Computed values

PET-OMat-S (machine-learned potential) predicts that Mn3InO6 in R3 (remark: not the ground state; without LO-TO splitting) has a highest zone-center phonon frequency of 548 cm⁻¹.
DFT-LDA gives InGaAlP3 in Imm2 (+3% biaxial strain in the (001) plane, other dimensions held) a mean electron effective mass of 0.08 electron masses.
DFT (r2SCAN) gives Sr2NiMoS6 in Fm-3m a density of states within about 0.2 eV of the Fermi level of 0.646 states/eV per atom.
DFT (PBE) gives VMoC in P3m1 ((11-20) plane strained biaxially by -1%) a volume of 11.6 Å³ per atom.
PET-OMat-S+D3(BJ) (machine-learned potential) gives BiSbSeTe2 in R3m a volume of 30.6 Å³ per atom.
PET-OMat-S (machine-learned potential) gives In4PNSb2 in Pmm2 a shear modulus (Hill average) of 19.50 GPa, a Young's modulus (Hill average) of 52.00 GPa, a Poisson's ratio (Hill average) of 0.333, a Vickers hardness (empirical estimate) of 2.945 GPa, a longitudinal speed of sound in a polycrystal of 3.734 km/s and a transverse speed of sound in a polycrystal of 1.868 km/s.
DFT (PBE) gives Ti2NbCo4Al5 in Pm a density of states within about 0.4 eV of the Fermi level of 0.790 states/eV per atom.
DFT (PBE) gives FePtPdNi in Pmmm (+2% [010] uniaxial strain) a net magnetic moment of 1.19 μB per atom.